Calculations on ZrSSe stacked AbC AcB on a ZrSe2 layer, its S side down and Se side up (S-Zr-Se) (registry given bottom first, anions in caps, strained to a shared lattice constant a) with r²SCAN+rVV10 (remark: not checked against measurements) yield a vertical distance between the nearest atomic planes of adjacent layers of 3.115 Å, a dipole potential step (upper vacuum relative to lower vacuum) of -45.6 mV, a rigid-layer shear mode frequency of 13.9 cm^-1, a rigid-layer breathing mode frequency of 31.8 cm^-1 and an electron transfer from the bottom layer to the top layer of -0.54 ×10¹² cm⁻².